TiSi2 (space group #63), stoichiometric crystal by RPBE + transition-state theory with r2SCAN vibrations (remark: the same calculation in r2SCAN missed its lab check on diffusion in compounds; leaves out a mechanism that could be faster; a lower path may exist) → activation energy for net-transport (not tracer) diffusion of Ti along the b axis at 300 °C 4.61 eV, log₁₀ of the b-axis Ti diffusivity for net mass transport (not the tracer diffusivity) in cm²/s at 100 °C -60.3, log₁₀ of the b-axis Ti diffusivity for net mass transport (not the tracer diffusivity) in cm²/s at 300 °C -38.5, log₁₀ of the b-axis Ti diffusivity for net mass transport (not the tracer diffusivity) in cm²/s at 400 °C -32.5
TiSi (space group Pnma), 0.2 at.% excess Si by PBEsol + transition-state theory with r2SCAN vibrations (remark: the same calculation in r2SCAN missed its lab check on diffusion in compounds; leaves out a mechanism that could be faster; a lower path may exist) → activation energy for net-transport (not tracer) diffusion of Ti along the b axis at 300 °C 2.97 eV, log₁₀ of the b-axis Ti diffusivity for net mass transport (not the tracer diffusivity) in cm²/s at 100 °C -45.2, log₁₀ of the b-axis Ti diffusivity for net mass transport (not the tracer diffusivity) in cm²/s at 300 °C -31.2, log₁₀ of the b-axis Ti diffusivity for net mass transport (not the tracer diffusivity) in cm²/s at 400 °C -27.4